With r2SCAN, we obtain for the niobium manganese carbide NbMnC (Pnc2, orthorhombic) a density of states within about 0.4 eV of the Fermi level of 0.483 states/eV per atom, a spin polarisation near the Fermi level of 6.73 % and a largest spin moment on one atom of 2.444 μB. With r2SCAN, we obtain for fluorite-type AuGa<sub>2</sub> (remark: doubtful) a density of states within about 0.4 eV of the Fermi level of 0.273 states/eV per atom. Calculations on Se incorporated on the P sublattice (SeP) in manganese titanium phosphide MnTiP<sub>2</sub> (P-3m1, trigonal) (25% Se doping) with PBE yield a density of states within about 0.4 eV of the Fermi level of 0.702 states/eV per atom, a spin polarisation near the Fermi level of -20.01 %, a net spin moment of the cell of 5.676 μB and a largest spin moment on one atom of 2.767 μB. Calculations on TaTi3Si4 (Pmmm) with PBEsol yield a density of states within about 0.4 eV of the Fermi level of 0.608 states/eV per atom.